Calculated properties

formula	symmetry	method	result
TiGeRuO6	C2221, #20	r²SCAN	mass density 5.37 g/cc; formation energy with respect to competing phases 209 meV per atom; E_coh per atom 5.45 eV per atom
SrZr3CS5	Cmcm, #63	r²SCAN	mass density 3.46 g/cc; formation energy with respect to competing phases 126 meV per atom; E_coh per atom 5.82 eV per atom
La3Si3Sb	C2/m	r²SCAN	mass density 5.26 g/cc; formation energy with respect to competing phases 57 meV per atom; E_coh per atom 4.98 eV per atom; total density of states (TDOS) at E_F 0.37 per eV per atom
Au4PCl	P-1, #2	r²SCAN+rVV10	mass density 11.21 g/cc; formation energy with respect to competing phases 70 meV per atom; E_coh per atom 3.50 eV per atom; total density of states (TDOS) at E_F 0.21 per eV per atom
Zn2GeN2	I41/amd, #141	r²SCAN	mass density 5.95 g/cc; formation energy with respect to competing phases 274 meV per atom; E_coh per atom 3.27 eV per atom; total density of states (TDOS) at E_F 0.12 per eV per atom
MgAl2TiO6	P63mc, #186	r²SCAN	mass density 3.72 g/cc; formation energy with respect to competing phases 3 meV per atom; E_coh per atom 6.33 eV per atom
SrBiNbO5	P21/c, #14	r²SCAN	mass density 6.84 g/cc; formation energy with respect to competing phases 10 meV per atom; E_coh per atom 5.68 eV per atom
AlSiO2N	Cc, #9	r²SCAN	mass density 3.33 g/cc; formation energy with respect to competing phases 215 meV per atom; E_coh per atom 6.10 eV per atom
ZrVTe4	P21/m, #11	r²SCAN+rVV10	mass density 6.39 g/cc; formation energy with respect to competing phases 64 meV per atom; E_coh per atom 4.23 eV per atom; total density of states (TDOS) at E_F 0.41 per eV per atom
KBaSr4Ti4V2N12	P4mm, #99	r²SCAN	mass density 4.70 g/cc; E_coh per atom 5.41 eV per atom; total density of states (TDOS) at E_F 0.077 per eV per atom
Mg2HfV	P4/nmm	r²SCAN	mass density 5.71 g/cc; formation energy with respect to competing phases 16 meV per atom; E_coh per atom 3.60 eV per atom; total density of states (TDOS) at E_F 0.59 per eV per atom
Ga2ZrO3	Pc	r²SCAN	mass density 5.61 g/cc; formation energy with respect to competing phases 40 meV per atom; E_coh per atom 5.74 eV per atom; total density of states (TDOS) at E_F 0.05 per eV per atom
Ba2CaY2C3	C2/m, #12	r²SCAN	mass density 4.61 g/cc; formation energy with respect to competing phases 512 meV per atom; E_coh per atom 4.44 eV per atom; total density of states (TDOS) at E_F 0.57 per eV per atom
Sc2Co4SnGe	P4/mmm, #123	PBEsol	mass density 7.96 g/cc; formation energy with respect to competing phases 54 meV per atom; total density of states (TDOS) at E_F 0.36 per eV per atom
CuWNO6	P-1, #2	r²SCAN+rVV10	mass density 5.63 g/cc; formation energy with respect to competing phases 44 meV per atom; E_coh per atom 5.09 eV per atom
Ni3InP5	Pmn21, #31	r²SCAN+rVV10	mass density 5.68 g/cc; formation energy with respect to competing phases 79 meV per atom; E_coh per atom 4.27 eV per atom; total density of states (TDOS) at E_F 0.25 per eV per atom
ScAgC	P4/mmm	r²SCAN	mass density 6.24 g/cc; formation energy with respect to competing phases 44 meV per atom; E_coh per atom 5.19 eV per atom; total density of states (TDOS) at E_F 0.30 per eV per atom
BaFe2TeO6	Cmc21, #36	r²SCAN	mass density 5.77 g/cc; formation energy with respect to competing phases 53 meV per atom; E_coh per atom 4.91 eV per atom
Ti5VNi4	P4/m, #83	r²SCAN	mass density 6.32 g/cc; formation energy with respect to competing phases 26 meV per atom; E_coh per atom 4.97 eV per atom; total density of states (TDOS) at E_F 0.60 per eV per atom
Y2AgIn2	C2/m, #12	r²SCAN	mass density 6.71 g/cc; formation energy with respect to competing phases 33 meV per atom; E_coh per atom 3.70 eV per atom; total density of states (TDOS) at E_F 0.58 per eV per atom
NiHf2GeTe5	Pm, #6	r²SCAN+rVV10	mass density 7.41 g/cc; formation energy with respect to competing phases 61 meV per atom; E_coh per atom 4.54 eV per atom; total density of states (TDOS) at E_F 0.13 per eV per atom
Sb3S4	Pnma	r²SCAN+rVV10	mass density 4.44 g/cc; formation energy with respect to competing phases 52 meV per atom; E_coh per atom 3.21 eV per atom; total density of states (TDOS) at E_F 0.05 per eV per atom
Fe3Pd3Pt2	C222	r²SCAN	mass density 12.85 g/cc; formation energy with respect to competing phases 22 meV per atom; E_coh per atom 4.94 eV per atom; total density of states (TDOS) at E_F 0.43 per eV per atom
VWCr2	Pmma, #51	r²SCAN	mass density 10.09 g/cc; formation energy with respect to competing phases 21 meV per atom; E_coh per atom 4.92 eV per atom; total density of states (TDOS) at E_F 0.44 per eV per atom